| formula | space group | functional | remark | magnetization M [μB/atom] |
|---|---|---|---|---|
| rutile-type ZrO₂ | - | HSE06 | - | 0.00 |
| Cu3AuO4 | P2/m | r2SCAN | - | 0.00 |
| CaCu₅RuV₆O₂₃ | P2₁ | r2SCAN+U+rVV10 | - | 0.00 |
| Li₃Zn₁₄Ni₁₃Si₂O₃₂ | C2/m | r2SCAN+U | - | 0.00 |
| PmNiSi2 | Cmcm | r2SCAN | 4f moments left out | 0.00 |
| Ba₄PoS₃ | C2/m | r2SCANh | - | 0.00 |
| SbAsO₄ | P2₁/m | r2SCAN+D4 | - | 0.00 |
| Cu3TaSe2S2 | Pmn21 | r2SCAN | - | 0.00 |
| Ga₂TaSbO₈ | C2/c | r2SCAN | - | 0.00 |
| LiSiC | P3̄m1 | r2SCAN | - | 0.00 |
| Ni₂Ir₃Zn₃ | Cmmm | r2SCAN | the magnetic order is undecided | 0.10 |
| MgGa₂Si(BO₃)₄ | R3̄ | r2SCAN | - | 0.00 |
| Sc₃AsSe | P4/nmm | r2SCAN | the magnetic order is undecided | 0.09 |
| Na₂NiGa₆Al₂₀O₄₁ | C2/m | HSE06 | the magnetic order is undecided | 0.03 |
| Sc₅SiSe₄ | I4/m | r2SCAN+rVV10 | - | 0.00 |
| Mn2Os3Si | P-62m | r2SCAN | - | 0.00 |